Ru (space group #194), cleavage along a (0001) plane doped with Fe at Ru sites, 1 Fe per 4 primitive in-plane unit cells (planar density 3.95 × 10¹⁴ cm⁻²), electrically neutral cell, fracture plane between layers initially 2.13 Å apart
functional: r2SCAN
cohesive stress at a rigid separation of 0.25 Å: 30.2 GPa
cohesive stress at a rigid separation of 0.45 Å: 36.7 GPa
cohesive stress at a rigid separation of 0.54 Å: 37.2 GPa
cohesive stress at a rigid separation of 0.65 Å: 36.7 GPa
cohesive stress at a rigid separation of 0.9 Å: 32.3 GPa
cohesive stress at a rigid separation of 1.4 Å: 20.4 GPa

Cu (space group #225), cleavage along a (100) plane doped with Mn at Cu sites, 1 Mn per 4 primitive in-plane unit cells (planar density 3.92 × 10¹⁴ cm⁻²), electrically neutral cell, fracture plane between layers initially 1.79 Å apart
functional: r2SCAN
cohesive stress at a rigid separation of 0.25 Å: 17.2 GPa
cohesive stress at a rigid separation of 0.45 Å: 22.2 GPa
cohesive stress at a rigid separation of 0.58 Å: 23.0 GPa
cohesive stress at a rigid separation of 0.65 Å: 22.8 GPa
cohesive stress at a rigid separation of 0.9 Å: 20.4 GPa
cohesive stress at a rigid separation of 1.4 Å: 12.7 GPa

Ir (space group #225), cleavage along a (111) plane doped with Ti at Ir sites, 1 Ti per 4 primitive in-plane unit cells (planar density 3.91 × 10¹⁴ cm⁻²), electrically neutral cell, fracture plane between layers initially 2.22 Å apart
functional: r2SCAN
cohesive stress at a rigid separation of 0.25 Å: 36.6 GPa
cohesive stress at a rigid separation of 0.45 Å: 43.0 GPa
cohesive stress at a rigid separation of 0.65 Å: 40.3 GPa
cohesive stress at a rigid separation of 0.9 Å: 32.5 GPa
cohesive stress at a rigid separation of 1.4 Å: 17.1 GPa
cohesive stress at a rigid separation of 2.2 Å: 4.92 GPa

N2 O1 Si2 (space group #36), cleavage along the (110) plane, Si2N2O-type (a > b > c), N termination on both surfaces, cleavage between atomic layers 1.47 Å apart
functional: r2SCAN
cohesive stress at a rigid separation of 0.15 Å: 28.6 GPa
cohesive stress at a rigid separation of 0.3 Å: 41.2 GPa
cohesive stress at a rigid separation of 0.45 Å: 44.9 GPa
cohesive stress at a rigid separation of 0.6 Å: 43.7 GPa
cohesive stress at a rigid separation of 0.8 Å: 38.4 GPa
cohesive stress at a rigid separation of 1.05 Å: 29.9 GPa

Mo (space group #229), cleavage along a (100) plane doped with Zn at Mo sites, 1 Zn per 4 primitive in-plane unit cells (planar density 2.52 × 10¹⁴ cm⁻²), electrically neutral cell, fracture plane between layers initially 1.58 Å apart
functional: r2SCAN
remark: r2SCAN probably overstates the clean faces' magnetism
cohesive stress at a rigid separation of 0.25 Å: 27.6 GPa
cohesive stress at a rigid separation of 0.45 Å: 37.1 GPa
cohesive stress at a rigid separation of 0.65 Å: 39.2 GPa
cohesive stress at a rigid separation of 0.9 Å: 36.2 GPa
cohesive stress at a rigid separation of 1.4 Å: 25.0 GPa
cohesive stress at a rigid separation of 2.2 Å: 10.9 GPa

BeSe (space group F-43m), cleavage on the (100) plane, cut between atomic planes 1.29 Å apart, with Se outermost on one side and Be on the other
functional: r2SCAN
cohesive stress at a rigid separation of 0.15 Å: 10.9 GPa
cohesive stress at a rigid separation of 0.3 Å: 19.5 GPa
cohesive stress at a rigid separation of 0.45 Å: 25.7 GPa
cohesive stress at a rigid separation of 0.6 Å: 29.8 GPa
cohesive stress at a rigid separation of 0.8 Å: 32.7 GPa
cohesive stress at a rigid separation of 0.9 Å: 33.2 GPa

Co (space group #194), cleavage along a (0001) plane doped with Ta at Co sites, 1 Ta per 4 primitive in-plane unit cells (planar density 4.78 × 10¹⁴ cm⁻²), electrically neutral cell, fracture plane between layers initially 1.98 Å apart
functional: PBEsol
cohesive stress at a rigid separation of 2.2 Å: 6.50 GPa

Co1 Si1 (space group #198), cleavage along the (110) plane, B20 structure, interplanar spacing at the cut 0.39 Å, Si termination on each face
functional: r2SCAN
remark: r2SCAN probably overstates the clean faces' magnetism
cohesive stress at a rigid separation of 1.05 Å: 22.5 GPa
cohesive stress at a rigid separation of 1.4 Å: 9.92 GPa
cohesive stress at a rigid separation of 1.9 Å: 3.55 GPa
cohesive stress at a rigid separation of 2.6 Å: 1.95 GPa
cohesive stress at a rigid separation of 3.6 Å: 0.88 GPa

Co1 Si2 (space group #225), cleavage along the (211) plane, cubic fluorite lattice, fracture between atomic layers initially separated by 1.08 Å, both terminating layers containing cobalt and silicon
functional: r2SCAN
cohesive stress at a rigid separation of 0.15 Å: 18.4 GPa
cohesive stress at a rigid separation of 0.3 Å: 28.0 GPa
cohesive stress at a rigid separation of 0.45 Å: 31.9 GPa
cohesive stress at a rigid separation of 0.51 Å: 32.1 GPa
cohesive stress at a rigid separation of 0.6 Å: 31.7 GPa
cohesive stress at a rigid separation of 0.8 Å: 28.5 GPa

N1 Sc1 (space group #225), cleavage along the (110) plane, cleavage across an interplanar gap of 1.59 Å, exposing Sc and N atoms on each side
functional: r2SCAN
cohesive stress at a rigid separation of 0.15 Å: 21.4 GPa
cohesive stress at a rigid separation of 0.3 Å: 34.1 GPa
cohesive stress at a rigid separation of 0.45 Å: 40.3 GPa
cohesive stress at a rigid separation of 0.6 Å: 42.0 GPa
cohesive stress at a rigid separation of 0.8 Å: 40.0 GPa
cohesive stress at a rigid separation of 1.05 Å: 34.2 GPa

Al1 N1 (space group #186), cleavage along the (10-14) plane, wurtzite phase, 0.38 Å gap between the atomic planes at the cut, both surfaces ending in Al
functional: r2SCAN
cohesive stress at a rigid separation of 0.15 Å: 27.3 GPa
cohesive stress at a rigid separation of 0.3 Å: 42.9 GPa
cohesive stress at a rigid separation of 0.45 Å: 50.6 GPa
cohesive stress at a rigid separation of 0.6 Å: 53.1 GPa
cohesive stress at a rigid separation of 0.8 Å: 51.3 GPa
cohesive stress at a rigid separation of 1.05 Å: 44.6 GPa

Rh (space group Fm-3m), cleavage on the (211) plane, cut between atomic planes 0.78 Å apart
functional: r2SCAN
remark: r2SCAN probably overstates the clean faces' magnetism
cohesive stress at a rigid separation of 1.05 Å: 25.8 GPa
cohesive stress at a rigid separation of 1.4 Å: 19.2 GPa
cohesive stress at a rigid separation of 1.9 Å: 11.7 GPa
cohesive stress at a rigid separation of 2.6 Å: 5.26 GPa
cohesive stress at a rigid separation of 3.6 Å: 1.37 GPa

Cu3Au (space group Pm-3m), cleavage on the (100) plane, L12 structure, cut between atomic planes 1.87 Å apart, with Cu outermost on one side and Cu and Au on the other
functional: r2SCAN
cohesive stress at a rigid separation of 1.05 Å: 16.0 GPa
cohesive stress at a rigid separation of 1.4 Å: 11.1 GPa
cohesive stress at a rigid separation of 1.9 Å: 6.16 GPa
cohesive stress at a rigid separation of 2.6 Å: 2.42 GPa
cohesive stress at a rigid separation of 3.6 Å: 0.54 GPa

P (space group #64), cleavage along the (010) plane, A17 structure, setting a < c < b, interplanar spacing at the cut 3.22 Å
functional: r²SCAN+rVV10
cohesive stress at a rigid separation of 1.05 Å: 1.93 GPa
cohesive stress at a rigid separation of 1.4 Å: 1.51 GPa
cohesive stress at a rigid separation of 1.9 Å: 1.00 GPa
cohesive stress at a rigid separation of 2.6 Å: 0.54 GPa
cohesive stress at a rigid separation of 3.6 Å: 0.28 GPa

Hf1 O2 (space group #29), cleavage along the (010) plane, polar orthorhombic structure, axes b < c < a, cut between atomic planes 0.71 Å apart, with O outermost on both sides
functional: r2SCAN
cohesive stress at a rigid separation of 1.4 Å: 18.1 GPa
cohesive stress at a rigid separation of 1.9 Å: 8.38 GPa
cohesive stress at a rigid separation of 2.6 Å: 2.88 GPa
cohesive stress at a rigid separation of 3.6 Å: 0.64 GPa

Pd2Al3 (space group P-3m1), cleavage on the (01-12) plane, D513 structure, cut between atomic planes 1.93 Å apart, with Pd and Al outermost on both sides
functional: r2SCAN
remark: the indices depend on the axes' setting, which may be turned 180° about c from the usual one
cohesive stress at a rigid separation of 1.4 Å: 13.5 GPa
cohesive stress at a rigid separation of 1.9 Å: 6.90 GPa
cohesive stress at a rigid separation of 2.6 Å: 2.17 GPa
cohesive stress at a rigid separation of 3.6 Å: 0.41 GPa

Sb (space group #166), cleavage along the (0001) plane, A7 phase, cleavage across the 2.37 Å interlayer gap
functional: r2SCAN
cohesive stress at a rigid separation of 0.15 Å: 0.92 GPa
cohesive stress at a rigid separation of 0.3 Å: 1.34 GPa
cohesive stress at a rigid separation of 0.45 Å: 1.52 GPa
cohesive stress at a rigid separation of 0.6 Å: 1.53 GPa
cohesive stress at a rigid separation of 0.73 Å: 1.50 GPa
cohesive stress at a rigid separation of 0.8 Å: 1.52 GPa